Computed values

| Formula | Symmetry | System | measured | Functional | Remark | Result |
|---|---|---|---|---|---|---|
| SrSc4Si5O17 | #11 | - | - | r2SCAN+rVV10 | - | volume 11.7 Å³/atom |
| AlS | #194 | - | - | r2SCAN+rVV10 | - | density 2.24 g/cm³; energy above competing phases 39 meV/atom; cohesive energy 4.42 eV/atom |
| beta-Zn2V2O7 | #12 | substitutional gallium impurity at the vanadium site | - | r2SCAN, against HSE06's band edges | - | defect's donor level, below the conduction-band bottom 2.49 eV; defect's acceptor level, above the valence-band top 1.09 eV; defect's deepest level, from the nearer band edge 1.23 eV |
| orthorhombic YF3 | Pnma | Pt on Y's site | - | r2SCAN, against HSE06's band edges | - | defect's donor level, below the conduction-band bottom 7.02 eV; defect's acceptor level, above the valence-band top 4.24 eV; defect's deepest level, from the nearer band edge 4.24 eV; peak of the defect's emission 3.68 eV; defect's classical barrier to capture 1.45 eV |
| Hf2V3Co | #194 | - | - | r²SCAN | - | largest atomic moment 0.63 μB; magnetisation 0.03 T; size of the spin polarisation at Fermi level 8 %; lead of parallel spins over the best other order 10 meV per magnetic atom |
| Ag2HgSnSeS3 | #1 | - | - | r2SCAN+rVV10 | - | energy of formation -0.29 eV/atom |
| La7Ga16WO36 | Cm | - | - | r²SCAN | - | energy of formation -2.51 eV/atom |
| HfTi2As | #86 | - | - | GGA-PBEsol | - | shear modulus 69 GPa; Young's modulus 179 GPa |
| BiIn31Te32S16 | #8 | - | - | HSEsol | - | energy of formation -0.45 eV/atom |
| BaGaBi2 (103) | #139 | - | - | r2SCAN+rVV10 | - | surface energy 0.52 J/m2 |
| TaPd5Au2 | #139 | - | - | r²SCAN | - | shear modulus 57 GPa; Young's modulus 155 GPa |
| Y3Zn3Al2 (001) | #63 | - | - | r²SCAN | on the YZn side of (001), next to Y | barrier to splitting gaseous CH4 in r2SCAN 0.63 eV; barrier to splitting adsorbed CH4 in r2SCAN 0.86 eV; transition-state energy for splitting CH4 in r2SCAN 0.63 eV; energy of CH4's fragments side by side in r2SCAN -0.96 eV |
| double perovskite Sr2CuTeO6 | - | ion: O, by: vacancy, directions: 1 | - | a learned potential (on structures that it relaxed and DFT didn't) | - | migration barrier for O by vacancies along the easiest path, by a learned potential 1.50 eV |
| PbHf(BO3)2 | #148 | - | - | G0W0 from r2SCAN (with r2SCAN's spin-orbit coupling added) | - | theoretical least direct gap by G0W0 with spin-orbit coupling 5.96 eV; theoretical excess of the least direct gap over the band gap by G0W0 with spin-orbit coupling 0.17 eV |
| BiBO3 | #14 | - | - | r²SCAN | - | theoretical band gap 3.69 eV |
| Mn3Pd5Sn2 (10-14) | #166 | - | - | r²SCAN | - | surface energy 1.29 J/m2 |
| L12 ZrIr3 | #221 | - | - | r²SCAN | - | shear modulus 165 GPa; Young's modulus 416 GPa |
| HfMoN2 (012) | #62 | - | - | r²SCAN | - | surface energy 2.33 J/m2 |
| MoMn16Rh15Si16 | Cm | - | - | r²SCAN | - | density 7.36 g/cm³; energy above competing phases 27 meV/atom; cohesive energy 5.12 eV/atom; states at Fermi level 0.30 per eV per atom |
| Ba2GeTe2Se2 | #11 | neutral selenium vacancy defect | - | r²SCAN | - | change of the net moment by a vacancy 0.00 μB |
| DySbTe3 | #10 | - | - | rev-vdW-DF2 | - | volume 33.6 Å³/atom |
| epsilon1-Cu3Ge (011) | #59 | - | Cu3Ge (ε1 (orthorhombic), Pmmn): work function = 4.47 eV (film, epitaxial on c-plane sapphire, twinned, average over surface, KPFM) | r²SCAN | - | work function 4.56 eV |
| La2MoO5 | #83 | - | - | r²SCAN | - | net moment 0.00 μB/atom |
| Mg4HfN4 | #2 | - | - | HSE | - | theoretical band gap 2.34 eV |
| ZnInAlTe4 | #82 | - | - | r²SCAN | - | theoretical band gap 1.55 eV |
| Ge2BP (112) | #122 | - | - | r²SCAN | - | surface energy 1.31 J/m2 |
| TiTe7Se8O32 | P1 | - | - | r2SCANh | - | volume 15.8 Å³/atom |
| ZrGeTe3 | #12 | - | - | r2SCAN+rVV10 | - | bulk modulus 28 GPa |
| Pr2Zn2I | #194 | - | - | r2SCAN+rVV10 | - | shear modulus 28 GPa; Young's modulus 69 GPa |
| Ni2InSbO6 | #146 | - | - | r2SCAN+U | - | volume 11.1 Å³/atom |
| KTl(CN)4 | I41/a | - | - | r²SCAN | - | electronic permittivity by r2SCAN 2.32 |
| Nb5Sn | Cmmm | (131) surface | - | r²SCAN | - | surface energy 1.98 J/m2 |